ordered In0.2Al0.8P0.2Sb0.8(100) slab [I-4], 9.6 Å thick film by HSE06 hybrid DFT => ionization energy 5.26 eV
ordered In0.5Al0.5N(010) slab [Pna2_1], 10.0 Å thick film by r2SCAN meta-GGA => ionization energy 5.66 eV
ZrMoSe4, 2D sheet by DFT-LDA => ionization energy 6.18 eV
SnSSe [C2/m], sheet, 1 layer by r2SCAN+D3(BJ)-ATM => ionization energy 6.49 eV
KNa2P(100) slab [Pmmn], 9.8 Å thick film by GGA-PBEsol => ionization energy 3.12 eV
CdHg2S2Se(010) slab [Cmc2_1], 3.6 Å thick film by PBEsol+D3(BJ) => ionization energy 5.32 eV
ZnGaAsS(11-20) slab [R3m], 17.6 Å thick film by r2SCAN+D3(BJ) => ionization energy 5.46 eV
Sr5N2S2 [C2/m], (010) surface, 9.7 Å film by HSE06 hybrid DFT => ionization energy 3.45 eV
germanium diarsenide, 2D sheet by r2SCAN+D3(BJ)-ATM => ionization energy 5.45 eV
SrLaAgSTe2 [Cmcm], (010) surface, 21.6 Å film by r2SCAN meta-GGA => ionization energy 4.02 eV
SrTiN2 [P4/nmm], (100) surface, 17.3 Å film by HSE06 hybrid DFT => ionization energy 3.96 eV
ordered BiSbS1.5Te1.5 [P2/m], 2D sheet, 2-layer by rVV10 => ionization energy 5.32 eV
copper(II) tetracyanoborate, neutral C vacancy defect (Vac(C)) (site 1 of 3) in a sheet, 19-atom supercell by GGA-PBEsol (remark: doubtful) => ionization energy 7.65 eV
CsHg2InSe4(100) slab [I222], 13.7 Å thick film by SOGGA => ionization energy 5.26 eV
NaO2Cl(100) slab [C2/c], 8.7 Å thick film by HSE12 => ionization energy 6.48 eV
trirutile-type MgBi2O6(001) slab, 9.8 Å thick film by DFT-LDA => ionization energy 6.99 eV
SrGeN2 [I-42d], (110) surface, 8.0 Å film by GGA-PBEsol => ionization energy 4.15 eV
K2Li2SnTe4, thin (110)-oriented layer, ≈9-Å-thick layer with the outermost Te substituted by Se, indices in the ordered crystal's lattice basis by HSE06 hybrid DFT => ionization energy 6.00 eV
MoZnInF6(11-20) slab [P312], 5.5 Å thick film by HSE06 hybrid DFT => ionization energy 5.96 eV
Cu2HfS2Se(001) slab [C2/m], 19.9 Å thick film by TM => ionization energy 4.55 eV
YbCeSe3(100) slab [Cmcm], 6.0 Å thick film by HSE06 hybrid DFT => ionization energy 5.20 eV
InAl2PSb2(11-20) slab [P3m1], 6.4 Å thick film by MS-B86bl => ionization energy 5.00 eV
Cs2PbCl2At2(100) slab [I4/mmm], 14.1 Å thick film by HSEsol => ionization energy 5.60 eV
perovskite YGaO3(100) slab, 8.3 Å thick film by HSE06 hybrid DFT => ionization energy 7.14 eV